Computed values

We ran r²SCAN+rVV10 on vacancy-compensated Ho-doped Hf0.5Zr0.5O2 (monoclinic, P21/c) with 6.25% Ho on cation sites and 1.56% vacancies on O sites (0 GPa, Hf15Zr15Ho2O63 quasirandom supercell, single configuration) and found that its effective coordination number (ECN) of Ho is 6.8, its mean bond length at Ho sites is 2.268 angstrom, its effective coordination number (ECN) of Hf is 6.6, its mean bond length at Hf sites is 2.123 angstrom, its effective coordination number (ECN) of Zr is 6.6 and its mean bond length at Zr sites is 2.138 angstrom.